Calculated properties

At the PET-OMat-S (machine-learned potential) level, the hexagonal Pt3U(10-10) surface (9.8 Å film) shows a surface energy of 1.58 J/m2.
According to DFT (r2SCAN), As substituting for Au in Au3Cu (Pm-3m) (1 in 24) has a substitution energy of 0.93 eV.
At the DFT-PBEsol level, the GaCu2Zr(10-10) surface (P6_3/mmc) (3.6 Å film) shows a surface energy of 2.25 J/m2.
At the DFT (r2SCAN) level, the BiAgRb2Cl6(100) surface (I4/m) (14.6 Å film) shows a surface energy of 0.22 J/m2.
According to DFT (r2SCAN), Mg3InO (Pm-3m) has a volume of 16.4 Å³/atom.
According to DFT-PBEsol, a (10-11) film of Co2PdNi2 (about 9 Å thick (on the ordered crystal's own axes), with Ru for the outermost Pd) has a work function of 4.87 eV.
According to DFT-PBEsol, the ordered In0.5Al0.5As0.5Sb0.5(11-20) surface (P3m1) (10.8 Å film) has an electron affinity of 4.00 eV.
According to HISS, the RhMo2V3(101) surface (P4/mmm) (11.5 Å film) has a calculated band gap of 0.00 eV.
According to PET-MAD-S 1.6 (machine-learned potential), a neutral W vacancy (next to 4 Mo and 4 Ta) in TaW4Mo3 (Pmmm) (32-atom cell, from the pure elements) has a formation energy of 2.55 eV.
At the HSE12s level, the Pt2YBaP2(11-20) surface (P-3m1) (4.1 Å film) (remark: doubtful) shows a density of states within about 0.2 eV of the Fermi level of 0.349 states/eV per atom.
At the DFT (LDA) level, the Al3Co(100) surface (P4_2/mnm) (12.4 Å film) shows a calculated band gap of 0.00 eV.
At the DFT (r2SCAN) level, the (100) surface of MgGa2GeN4 (I-42m) (4.6 Å film) shows a work function of 5.84 eV.